First-principles data

Compound & Space group & Case & Theory & Result \\
\hline
rhombohedral CuAgCl$_6$ & R$\bar{3}$ & - & PBEsol+SOC & density of states within about 0.2 eV of the Fermi level 0.877 states/eV per atom \\
Ti3Au2NiInAl2 & Amm2 & - & LDA & density of states within about 0.2 eV of the Fermi level 0.854 states/eV per atom \\
CaRu2GeAs & I4mm & +1% biaxial strain in the (100) plane, other dimensions held & optB88-vdW & density of states within about 0.2 eV of the Fermi level 0.575 states/eV per atom; energy relative to the unstrained cell 2.618 meV/atom; mean in-plane stress, positive in tension 2.179 GPa \\
Cu3AsS4 & P-43m & -1% uniaxial strain along [110] & PBEsol & density of states within about 0.2 eV of the Fermi level 0.306 states/eV per atom; energy relative to the unstrained cell 0.447 meV/atom; uniaxial stress, positive in tension -0.811 GPa \\
orthorhombic AlIn$_4$N$_4$As & Imm2 & - & HSE06 & density of states within about 0.2 eV of the Fermi level 0.077 states/eV per atom \\
MoVSi2 & P2/m & on the lattice of TiVSi2 & WC & density of states within about 0.2 eV of the Fermi level 0.753 states/eV per atom; mean Fermi velocity 5.037 10⁵ m/s \\
hexagonal MoTaSi & P$\bar{6}$2m & - & LDA (VWN) & density of states within about 0.2 eV of the Fermi level 0.364 states/eV per atom \\
hexagonal AuHf$_4$SiC$_2$ & P$\bar{6}$m2 & - & LDA & density of states within about 0.2 eV of the Fermi level 0.463 states/eV per atom \\
tetragonal CuSrO$_2$ & - & [110]–[001] shear strain: +6.75% & vdW-DF-cx & density of states within about 0.2 eV of the Fermi level 0.186 states/eV per atom; mean Fermi velocity 6.562 10⁵ m/s; energy relative to the unstrained cell 11.27 meV/atom; shear stress 4.043 GPa \\
SnGe & R-3m & - & SCAN & density of states within about 0.2 eV of the Fermi level 0.166 states/eV per atom; mean Fermi velocity 5.547 10⁵ m/s \\
Ru2GaAl & P4/mmm & - & WC & density of states within about 0.2 eV of the Fermi level 0.826 states/eV per atom; mean Fermi velocity 4.540 10⁵ m/s \\
rhombohedral ScLaS$_2$ & R3m & with the lattice vectors of LaYS$_2$ & LDA (VWN) & density of states within about 0.2 eV of the Fermi level 0.423 states/eV per atom \\